Calculated properties

- amorphous SiO2 with 4.1 F per nm², ligand transfer F* + SnCl4 → Cl* + SnFCl3, which hands Cl to a top Si atom (originally bonded to 3 O and 1 F), 1.45 nm² cell: ωB97M-V//r2SCAN+rVV10 with a CCSD(T) cluster correction (remark: not checked against measurements; one patch of a glass that a learned potential made; the surface is metastable, as it has a lower form) adsorption energy before reaction (negative if bound) -0.61 eV, reaction energy (from the separated reactants to the separated products) 0.97 eV, reaction energy (from the separated reactants to the adsorbed products, before desorption) 0.64 eV, desorption energy of the gaseous product 0.32 eV
- Ge(100)-(2×1), with one SH and one H on each dimer, and every SH on the same side of the row, reaction S-H* + AlMe3 → S-AlMe2* + CH4 (first ligand exchange), 1.28 nm² cell: RPBE//r2SCAN+rVV10 (remark: not checked against measurements) adsorption energy before reaction (negative if bound) 0.10 eV, reaction energy (from the separated reactants to the separated products) -1.55 eV, reaction energy (from the separated reactants to the separated products, at the best site found) -1.62 eV, reaction energy (from the separated reactants to the adsorbed products, before desorption) -1.47 eV, desorption energy of the gaseous product -0.09 eV
- hydroxylated α-Al2O3(1-102) (4.1 terminal OH nm⁻², 4.1 bridging OH nm⁻²), reaction O-H* + TiCl4 → O-TiCl3* + HCl (first ligand exchange), 1.22 nm² cell: HSE06-D3(BJ)//r2SCAN+rVV10 (remark: not checked against measurements) adsorption energy before reaction (negative if bound) -1.88 eV
- clean m-HfO2(001), etch step Br2(g) → Br (on 1 Hf and 1 O) + Br (on 2 Hf), with the surface's Hf-O formed, and Hf-O parted (Br2 breaking its Br-Br bond), 1.06 nm² cell: RPBE//r2SCAN+rVV10 (remark: not checked against measurements; the surface is metastable, as it has a lower form) adsorption energy before reaction (negative if bound) -0.34 eV, reaction energy (from the separated reactants to the product) -0.16 eV
- (110)-oriented silicon in which every top surface atom carries one H atom, etch step (*Si)(*SiH)2SiBr + Br2(g) → (*Si)(*SiH)SiBr2 + *SiHBr (Br2 breaking the Si-Si chain bond), 1.25 nm² cell: r2SCAN+rVV10 (remark: not checked against measurements) adsorption energy before reaction (negative if bound) -0.33 eV, reaction energy (from the separated reactants to the product, at the best site found) -0.65 eV
- NH2/NH-terminated β-Si3N4(0001) (6.0 NH2/nm², 6.0 NH/nm²), etch step (*N)2(*NH)SiF + HF(g) → (*N)2SiF2···*NH2 (HF adding across the Si-N back bond (to *NH); biaxially strained by +4%), 1.62 nm² cell: r2SCAN+rVV10 (remark: not checked against measurements) adsorption energy before reaction (negative if bound) -0.82 eV
- diamond(100)-(2×1):H, one H on each dimer atom, etch step (*C)2(*CH)CH + Br(g) → (*C)2(*CH)C• + HBr(g) (Br• taking H), 1.01 nm² cell: rev-vdW-DF2//r2SCAN+rVV10 (remark: not checked against measurements; the gas has taken charge in one state, which semilocal DFT tends to put too low; without the halogen atom's spin-orbit coupling) adsorption energy before reaction (negative if bound) -0.83 eV
- pristine In0.5Ga0.5As(110), etch step *InF + HF(g) → *InF-F + H (on 1 As) (HF splitting its H-F bond; once the site has reacted with 1 HF), 1.46 nm² cell: RPBE//r2SCAN+rVV10 (remark: not checked against measurements; the alloy is an ordered stand-in) adsorption energy before reaction (negative if bound) -0.71 eV